DFT results

[HSE06] SnK2Si6O15 (space group P-1): calculated minimum vertical gap between the valence and conduction bands = 6.62 eV, calculated SOC-corrected band gap = 6.31 eV, calculated E_g^dir (with SOC) = 6.62 eV
[r2SCAN+U+rVV10] ZrTiBr6 (space group P-1): calculated minimum vertical gap between the valence and conduction bands = 1.18 eV
[HSE06] Pu3PaRb3S8 (space group R-3m): calculated minimum vertical gap between the valence and conduction bands = 1.62 eV
[HSE06] MoInRb2F6 (space group Fm-3m): calculated minimum vertical gap between the valence and conduction bands = 4.19 eV
[HSE06] Sc2BaTe4 (space group Pnma): calculated minimum vertical gap between the valence and conduction bands = 1.04 eV, calculated SOC-corrected band gap = 0.78 eV, calculated E_g^dir (with SOC) = 0.78 eV
[HSE06] Np2ScRb3S6 (space group C2/m): calculated minimum vertical gap between the valence and conduction bands = 1.66 eV
[HSE06] Ca2SrBr6 (space group C2/m): calculated minimum vertical gap between the valence and conduction bands = 5.66 eV, calculated SOC-corrected band gap = 5.58 eV
[r2SCAN] RbO2H2F (space group P-42_1m): calculated minimum vertical gap between the valence and conduction bands = 4.98 eV
[HSE06] Cs2Cd2S3 (space group C2/m): calculated minimum vertical gap between the valence and conduction bands = 2.47 eV, calculated SOC-corrected band gap = 2.47 eV
[HSE06] La3NiInS7 (space group P63): calculated minimum vertical gap between the valence and conduction bands = 3.03 eV
[HSE06] Pu2ThCa3N6 (space group C2/m): calculated minimum vertical gap between the valence and conduction bands = 1.32 eV
[GW (G0W0 from r2SCAN)] russellite WBi2O6: calculated minimum vertical gap between the valence and conduction bands = 3.73 eV, quasiparticle renormalization factor Z at the VBM = 0.76, QP weight at the CBM = 0.79, calculated SOC-corrected band gap = 3.66 eV, calculated E_g^dir (with SOC) = 3.68 eV
[HSE06] NaCl·H2O (space group Pmma): calculated minimum vertical gap between the valence and conduction bands = 6.63 eV, calculated SOC-corrected band gap = 6.57 eV
[HSE06] GaLa2SbO7 (space group Imma): calculated minimum vertical gap between the valence and conduction bands = 3.94 eV, calculated SOC-corrected band gap = 3.94 eV, calculated E_g^dir (with SOC) = 3.94 eV
[HSE06] CrCdRb2Cl6 (space group I4/mmm): calculated minimum vertical gap between the valence and conduction bands = 2.35 eV
[HSE06] C12H8CdN8S2 (space group P-1): calculated minimum vertical gap between the valence and conduction bands = 4.29 eV, calculated SOC-corrected band gap = 4.26 eV
[HSE06] ZnAgF6 (space group P-31c): calculated minimum vertical gap between the valence and conduction bands = 1.67 eV
[r2SCAN+rVV10] KFr4Br5 (space group I4/m): calculated minimum vertical gap between the valence and conduction bands = 4.35 eV, calculated SOC-corrected band gap = 4.15 eV, calculated E_g^dir (with SOC) = 4.22 eV
[HSE06] alpha-BeH2 (space group Ibam): calculated minimum vertical gap between the valence and conduction bands = 6.72 eV, calculated SOC-corrected band gap = 6.72 eV
[r2SCAN+rVV10] C6H6N4 (space group P21/c): calculated minimum vertical gap between the valence and conduction bands = 3.84 eV
[HSE06] GaMnCs2S4 (space group Fddd): calculated minimum vertical gap between the valence and conduction bands = 1.11 eV
[HSE06] SnNa2GeBr6 (space group R3): calculated minimum vertical gap between the valence and conduction bands = 3.18 eV, calculated SOC-corrected band gap = 3.01 eV, calculated E_g^dir (with SOC) = 3.01 eV
[HSE06] Al7Sr6O16F (space group I-42d): calculated minimum vertical gap between the valence and conduction bands = 5.26 eV, calculated SOC-corrected band gap = 5.26 eV
[r2SCAN+rVV10] C2H8NCl (space group P2_1/m): calculated minimum vertical gap between the valence and conduction bands = 6.20 eV
[HSE06] Y2PrTl3Te6 (space group C2/m) (remark: 4f levels left out): calculated minimum vertical gap between the valence and conduction bands = 1.69 eV, calculated SOC-corrected band gap = 0.87 eV, calculated E_g^dir (with SOC) = 1.49 eV
[HSE06] Cr2CaSr4O6S2 (space group P-4m2): calculated minimum vertical gap between the valence and conduction bands = 3.30 eV
[HSE06] Tl4LiF5 (space group I4/m): calculated minimum vertical gap between the valence and conduction bands = 3.26 eV, calculated SOC-corrected band gap = 3.14 eV, calculated E_g^dir (with SOC) = 3.14 eV
[HSE06] PdSrLiF6 (space group C2): calculated minimum vertical gap between the valence and conduction bands = 2.65 eV
[HSE06] CmBr2Cl (space group Pm): calculated minimum vertical gap between the valence and conduction bands = 4.64 eV, calculated SOC-corrected band gap = 4.28 eV
[r2SCAN] Ta2CuSr3O9 (space group C2/m): calculated minimum vertical gap between the valence and conduction bands = 1.14 eV, calculated SOC-corrected band gap = 1.02 eV
[HSE06] W3RbCl9 (space group P-3): calculated minimum vertical gap between the valence and conduction bands = 1.49 eV
[HSE06] NiMnSnSe3 (space group P21/m): calculated minimum vertical gap between the valence and conduction bands = 0.57 eV